Simulation summary

According to r2SCAN ΔSCF on r2SCAN+rVV10 geometries, a surface Co atom (bonded to H and 9 Co, and to S of the adsorbate; 0.2 Å above the adsorbate-free surface's top heavy atom) beside reacted MeSH (split into CH3S (on Co) and H (on Co)) on bare Co(0001) (coverage 1.19 per nm²) (remark: its lab check passed, but had no case like this; other products may be lower; about the mean of a spin-split line) has a core-level Co 2p3/2 binding-energy shift (relative to the substrate's own line) of -0.10 eV, an initial-state part of the Co 2p3/2 shift (relative to the substrate's own line) of -0.13 eV and a final-state (screening) part of the Co 2p3/2 shift (relative to the substrate's own line) of 0.03 eV.